Formula & Symmetry & System & Functional & Remark & Result \\
\hline
hexagonal rhenium diboride & - & - & r²SCAN & not checked against measurements & ballistic-limit conductance per cross-sectional area, current crossing the (0001) plane 0.895 ×10¹⁵ S/m²; ballistic-limit conductance per cross-sectional area, current crossing the (10-10) plane 0.463 ×10¹⁵ S/m²; ballistic-limit conductance per cross-sectional area, current crossing the (11-20) plane 0.455 ×10¹⁵ S/m²; ballistic-limit conductance per cross-sectional area, current crossing the (10-11) plane 0.577 ×10¹⁵ S/m²; direction-averaged specific Sharvin conductance 0.678 ×10¹⁵ S/m² \\
orthorhombic AsCoHf & Pnma, No. 62 & r2SCAN structure, axes b < a < c & r²SCAN & its Fermi surface is small, so slight doping could change this greatly & ballistic-limit conductance per cross-sectional area, current crossing the (111) plane 0.0454 ×10¹⁵ S/m² \\
rhombohedral Al9Sr5 & R-3m, No. 166 & r2SCAN structure & GGA-PBEsol & - & ballistic-limit conductance per cross-sectional area, current crossing the (0001) plane 0.158 ×10¹⁵ S/m²; ballistic-limit conductance per cross-sectional area, current crossing the (10-10) plane 0.366 ×10¹⁵ S/m²; ballistic-limit conductance per cross-sectional area, current crossing the (11-20) plane 0.371 ×10¹⁵ S/m²; ballistic-limit conductance per cross-sectional area, current crossing the (10-11) plane 0.364 ×10¹⁵ S/m² \\
B2 IrAl & Pm-3m & - & HSE & not checked against measurements & ballistic-limit conductance per cross-sectional area, current crossing the (001) plane 0.287 ×10¹⁵ S/m²; ballistic-limit conductance per cross-sectional area, current crossing the (110) plane 0.278 ×10¹⁵ S/m²; ballistic-limit conductance per cross-sectional area, current crossing the (111) plane 0.278 ×10¹⁵ S/m²; direction-averaged specific Sharvin conductance 0.279 ×10¹⁵ S/m² \\
tetragonal Ni4P2Zr & P42/mnm, No. 136 & r2SCAN structure & r2SCAN + spin-orbit coupling & - & ballistic-limit conductance per cross-sectional area, current crossing the (001) plane 0.671 ×10¹⁵ S/m²; ballistic-limit conductance per cross-sectional area, current crossing the (100) plane 0.562 ×10¹⁵ S/m²; ballistic-limit conductance per cross-sectional area, current crossing the (110) plane 0.578 ×10¹⁵ S/m²; ballistic-limit conductance per cross-sectional area, current crossing the (101) plane 0.649 ×10¹⁵ S/m²; ballistic-limit conductance per cross-sectional area, current crossing the (111) plane 0.634 ×10¹⁵ S/m² \\
YRh5 & P6/mmm & - & GGA-PBEsol & not checked against measurements; the lattice has imaginary phonons at 295 K in one or more functionals & ballistic-limit conductance per cross-sectional area, current crossing the (0001) plane 1.16 ×10¹⁵ S/m²; ballistic-limit conductance per cross-sectional area, current crossing the (10-10) plane 0.897 ×10¹⁵ S/m²; ballistic-limit conductance per cross-sectional area, current crossing the (11-20) plane 0.934 ×10¹⁵ S/m²; ballistic-limit conductance per cross-sectional area, current crossing the (10-11) plane 1.13 ×10¹⁵ S/m²; direction-averaged specific Sharvin conductance 1.05 ×10¹⁵ S/m² \\
orthorhombic CaGe & Cmcm, No. 63 & r2SCAN structure, axes c < a < b & r2SCAN + spin-orbit coupling & - & ballistic-limit conductance per cross-sectional area, current crossing the (001) plane 0.318 ×10¹⁵ S/m²; ballistic-limit conductance per cross-sectional area, current crossing the (100) plane 0.228 ×10¹⁵ S/m²; ballistic-limit conductance per cross-sectional area, current crossing the (010) plane 0.161 ×10¹⁵ S/m²; ballistic-limit conductance per cross-sectional area, current crossing the (110) plane 0.229 ×10¹⁵ S/m²; ballistic-limit conductance per cross-sectional area, current crossing the (101) plane 0.290 ×10¹⁵ S/m²; ballistic-limit conductance per cross-sectional area, current crossing the (011) plane 0.304 ×10¹⁵ S/m² \\
cubic K (elemental potassium) & Im-3m, No. 229 & r2SCAN structure & GGA-PBEsol & - & ballistic-limit conductance per cross-sectional area, current crossing the (001) plane 0.328 ×10¹⁵ S/m²; ballistic-limit conductance per cross-sectional area, current crossing the (110) plane 0.327 ×10¹⁵ S/m²; ballistic-limit conductance per cross-sectional area, current crossing the (111) plane 0.328 ×10¹⁵ S/m² \\
Zr5Sn3Se & P63/mcm & r2SCAN structure & HSE & - & ballistic-limit conductance per cross-sectional area, current crossing the (0001) plane 0.270 ×10¹⁵ S/m²; ballistic-limit conductance per cross-sectional area, current crossing the (10-10) plane 0.169 ×10¹⁵ S/m²; ballistic-limit conductance per cross-sectional area, current crossing the (11-20) plane 0.173 ×10¹⁵ S/m²; ballistic-limit conductance per cross-sectional area, current crossing the (10-11) plane 0.239 ×10¹⁵ S/m² \\
L12 Ir3Ta & - & - & RPBE & not checked against measurements & ballistic-limit conductance per cross-sectional area, current crossing the (001) plane 0.567 ×10¹⁵ S/m²; ballistic-limit conductance per cross-sectional area, current crossing the (110) plane 0.538 ×10¹⁵ S/m²; ballistic-limit conductance per cross-sectional area, current crossing the (111) plane 0.550 ×10¹⁵ S/m²; direction-averaged specific Sharvin conductance 0.552 ×10¹⁵ S/m² \\
orthorhombic PRe2 & Pnma, No. 62 & r2SCAN structure, axes b < a < c & LAK & - & ballistic-limit conductance per cross-sectional area, current crossing the (001) plane 0.593 ×10¹⁵ S/m²; ballistic-limit conductance per cross-sectional area, current crossing the (100) plane 0.481 ×10¹⁵ S/m²; ballistic-limit conductance per cross-sectional area, current crossing the (010) plane 0.577 ×10¹⁵ S/m²; ballistic-limit conductance per cross-sectional area, current crossing the (110) plane 0.544 ×10¹⁵ S/m²; ballistic-limit conductance per cross-sectional area, current crossing the (101) plane 0.523 ×10¹⁵ S/m²; ballistic-limit conductance per cross-sectional area, current crossing the (011) plane 0.592 ×10¹⁵ S/m² \\
Nb (columbium) & - & r2SCAN structure & LAK & - & ballistic-limit conductance per cross-sectional area, current crossing the (001) plane 1.91 ×10¹⁵ S/m²; ballistic-limit conductance per cross-sectional area, current crossing the (110) plane 1.84 ×10¹⁵ S/m²; ballistic-limit conductance per cross-sectional area, current crossing the (111) plane 1.85 ×10¹⁵ S/m² \\
LiCu2Ge & Fm-3m & - & r2SCAN + spin-orbit coupling & not checked against measurements & ballistic-limit conductance per cross-sectional area, current crossing the (001) plane 0.814 ×10¹⁵ S/m²; ballistic-limit conductance per cross-sectional area, current crossing the (110) plane 0.793 ×10¹⁵ S/m²; ballistic-limit conductance per cross-sectional area, current crossing the (111) plane 0.809 ×10¹⁵ S/m²; direction-averaged specific Sharvin conductance 0.804 ×10¹⁵ S/m² \\
HfNiGe & Pnma & r2SCAN structure, axes b < a < c & HSE & its Fermi surface is small, so slight doping could change this greatly & ballistic-limit conductance per cross-sectional area, current crossing the (111) plane 0.0559 ×10¹⁵ S/m² \\
NiAs-type scandium monotelluride & - & r2SCAN structure & GGA-PBEsol & without dispersion, so weakly bound layers or chains may lie too far apart & ballistic-limit conductance per cross-sectional area, current crossing the (0001) plane 0.489 ×10¹⁵ S/m²; ballistic-limit conductance per cross-sectional area, current crossing the (10-10) plane 0.313 ×10¹⁵ S/m²; ballistic-limit conductance per cross-sectional area, current crossing the (11-20) plane 0.328 ×10¹⁵ S/m²; ballistic-limit conductance per cross-sectional area, current crossing the (10-11) plane 0.377 ×10¹⁵ S/m² \\
koutekite (As2Cu5) & - & r2SCAN structure, axes c < a < b & LAK & - & ballistic-limit conductance per cross-sectional area, current crossing the (111) plane 0.520 ×10¹⁵ S/m² \\
hR6-calcium disilicide & - & - & TASK & not checked against measurements & ballistic-limit conductance per cross-sectional area, current crossing the (0001) plane 0.0846 ×10¹⁵ S/m²; ballistic-limit conductance per cross-sectional area, current crossing the (10-10) plane 0.160 ×10¹⁵ S/m²; ballistic-limit conductance per cross-sectional area, current crossing the (11-20) plane 0.159 ×10¹⁵ S/m²; ballistic-limit conductance per cross-sectional area, current crossing the (10-11) plane 0.161 ×10¹⁵ S/m²; direction-averaged specific Sharvin conductance 0.144 ×10¹⁵ S/m² \\
orthorhombic GeNbNi & Pnma, No. 62 & r2SCAN structure, axes b < a < c & GGA-PBEsol & - & ballistic-limit conductance per cross-sectional area, current crossing the (111) plane 0.365 ×10¹⁵ S/m² \\
orthorhombic LuTe3 (lutetium tritelluride) & Cmcm, No. 63 & r2SCAN structure, axes a < c < b & HSE & without dispersion, so weakly bound layers or chains may lie too far apart & ballistic-limit conductance per cross-sectional area, current crossing the (001) plane 0.502 ×10¹⁵ S/m²; ballistic-limit conductance per cross-sectional area, current crossing the (100) plane 0.501 ×10¹⁵ S/m²; ballistic-limit conductance per cross-sectional area, current crossing the (010) plane 0.0222 ×10¹⁵ S/m²; ballistic-limit conductance per cross-sectional area, current crossing the (110) plane 0.495 ×10¹⁵ S/m²; ballistic-limit conductance per cross-sectional area, current crossing the (101) plane 0.419 ×10¹⁵ S/m²; ballistic-limit conductance per cross-sectional area, current crossing the (011) plane 0.495 ×10¹⁵ S/m² \\
zirconium sulfocarbide MAX phase & - & r2SCAN structure & LAK & - & ballistic-limit conductance per cross-sectional area, current crossing the (0001) plane 0.168 ×10¹⁵ S/m²; ballistic-limit conductance per cross-sectional area, current crossing the (10-10) plane 0.289 ×10¹⁵ S/m²; ballistic-limit conductance per cross-sectional area, current crossing the (11-20) plane 0.287 ×10¹⁵ S/m²; ballistic-limit conductance per cross-sectional area, current crossing the (10-11) plane 0.286 ×10¹⁵ S/m² \\
orthorhombic AlCaPd & Pbcm, No. 57 & r2SCAN structure, axes c < a < b & r²SCAN & - & ballistic-limit conductance per cross-sectional area, current crossing the (001) plane 0.365 ×10¹⁵ S/m²; ballistic-limit conductance per cross-sectional area, current crossing the (100) plane 0.207 ×10¹⁵ S/m²; ballistic-limit conductance per cross-sectional area, current crossing the (010) plane 0.467 ×10¹⁵ S/m²; ballistic-limit conductance per cross-sectional area, current crossing the (110) plane 0.341 ×10¹⁵ S/m²; ballistic-limit conductance per cross-sectional area, current crossing the (101) plane 0.298 ×10¹⁵ S/m²; ballistic-limit conductance per cross-sectional area, current crossing the (011) plane 0.393 ×10¹⁵ S/m² \\
rock-salt yttrium monosulphide & - & r2SCAN structure & HSE & - & ballistic-limit conductance per cross-sectional area, current crossing the (001) plane 0.701 ×10¹⁵ S/m²; ballistic-limit conductance per cross-sectional area, current crossing the (110) plane 0.756 ×10¹⁵ S/m²; ballistic-limit conductance per cross-sectional area, current crossing the (111) plane 0.776 ×10¹⁵ S/m² \\
orthorhombic CaCd2 & Imma, No. 74 & r2SCAN structure, axes a < b < c & LAK & - & ballistic-limit conductance per cross-sectional area, current crossing the (001) plane 0.504 ×10¹⁵ S/m²; ballistic-limit conductance per cross-sectional area, current crossing the (100) plane 0.479 ×10¹⁵ S/m²; ballistic-limit conductance per cross-sectional area, current crossing the (010) plane 0.515 ×10¹⁵ S/m²; ballistic-limit conductance per cross-sectional area, current crossing the (110) plane 0.498 ×10¹⁵ S/m²; ballistic-limit conductance per cross-sectional area, current crossing the (101) plane 0.505 ×10¹⁵ S/m²; ballistic-limit conductance per cross-sectional area, current crossing the (011) plane 0.520 ×10¹⁵ S/m² \\
orthorhombic Ni3Sn & Pmmn, No. 59 & with the a axis shorter than b & r2SCAN + spin-orbit coupling & not checked against measurements & ballistic-limit conductance per cross-sectional area, current crossing the (001) plane 0.749 ×10¹⁵ S/m²; ballistic-limit conductance per cross-sectional area, current crossing the (100) plane 0.756 ×10¹⁵ S/m²; ballistic-limit conductance per cross-sectional area, current crossing the (010) plane 0.658 ×10¹⁵ S/m²; ballistic-limit conductance per cross-sectional area, current crossing the (110) plane 0.750 ×10¹⁵ S/m²; ballistic-limit conductance per cross-sectional area, current crossing the (101) plane 0.805 ×10¹⁵ S/m²; ballistic-limit conductance per cross-sectional area, current crossing the (011) plane 0.693 ×10¹⁵ S/m² \\